Crystal  Space group  System  Functional  Remark  DOS within ~0.4 eV of EF [states/eV per atom]
TaWS3Se  P3m1  neutral antisite W on the Ta sublattice (W_Ta), 24-atom supercell  r2SCAN  doubtful  0.245